Simulation summary

NiSb2 (space group Pa-3), (001) surface, 6.2 Å film | r2SCAN+rVV10 | density of states N(E) averaged over approximately EF ± 0.2 eV: 0.287 states/eV per atom
Mg4PdAl, (100) film, about 10 Å thick | PBEsol (remark: doubtful) | density of states N(E) averaged over approximately EF ± 0.2 eV: 0.456 states/eV per atom
AuSn2Sb (space group R-3m, no. 166), (10-10) surface, 7.3 Å film | OFR2 (remark: doubtful) | density of states N(E) averaged over approximately EF ± 0.2 eV: 0.318 states/eV per atom
CoPd2Ni (space group R3m, no. 160), (11-20) surface, 5.3 Å film | LDA | density of states N(E) averaged over approximately EF ± 0.2 eV: 1.520 states/eV per atom | near-EF spin polarization: -77.21 % | highest spin magnetic moment among all atomic sites: 2.041 μB